Computed values

- (100)-oriented tetragonal Pb<sub>4</sub>SnSe<sub>5</sub> surface (I4/mmm), 6.4 Å thick: MACE-MPA-0 (machine-learned potential) surface energy 0.40 J m⁻²
- YScIn2N4 (C2/m), (010) surface, 6.7 Å film: PET-OMAD-S (machine-learned potential) surface energy 1.94 J m⁻²